First-principles data

When Sc6CuAs2 (space group P-62m) is calculated with r2SCAN meta-GGA, the unscreened Drude plasma frequency ħω_p is 2.25 eV, the smallest eigenvalue of the unscreened plasma frequency tensor is 1.60 eV, the ħω of the lowest plasmon is 15.43 eV, the solar absorptance at zero transmittance is 53 %, the visible transmittance T_vis at a film thickness of 10 nm is 38 % and the width of the hyperbolic region is 0.00 eV.

When TiTa2Sn (space group Cmcm) is calculated with r2SCAN meta-GGA, the ρ × λ (worst axis) is 31.0 ×10⁻¹⁶ Ω m².

We ran HSE06 hybrid DFT on NH4VO2(SO4)·3H2O (space group P2_1) and found that its calculated bandgap is 4.68 eV.

When Zr3IBr7 (space group P3m1) is calculated with HSE06 hybrid DFT, the magnitude of the largest Zr magnetic moment within atomic spheres is 0.37 μB.